triclinic ordered Mg2Zr0.5Ti0.5O4 [P-1] was studied in TM (remark: doubtful: it includes the strain energy of another functional's geometry), where its energy relative to the composition-weighted average of Mg2ZrO4 and Mg2TiO4 in their C2/m forms equals 7.929 meV/atom.